Computed values

We ran SCAN on PbZnS$_2$ (space group No. 156) and found that its CBM effective mass is 0.46 mₑ. When Si$_3$N$_2$O$_3$ (space group No. 36) is calculated with PBEsol, the CBM effective mass is 0.59 mₑ. When HfZr3O8 (space group P-4m2) (+0.8% biaxial strain in the (001) plane) is calculated with rev-vdW-DF2, the CBM effective mass is 0.84 mₑ. We ran PBE+D3(BJ) on ordered WS$_{1.25}$Se$_{0.75}$ (space group No. 156) ((0001)-plane biaxial strain: -1.5%, cell clamped out of plane) and found that its CBM effective mass is 0.48 mₑ. We ran rSCAN on ordered MoS$_{0.5}$Se$_{1.5}$ (space group No. 156) (+1% isotropic strain within the (0001) plane) and found that its CBM effective mass is 0.67 mₑ. We ran LDA on Mo2SSe2Te (space group P3m1) (-1.5% biaxial strain in the (0001) plane) and found that its CBM effective mass is 0.52 mₑ. When Al$_2$NP (space group No. 187) is calculated with LDA, the CBM effective mass is 0.13 mₑ. When ordered Sn$_{0.5}$Si$_{0.5}$C (space group No. 115) is calculated with PBE, the CBM effective mass is 0.31 mₑ.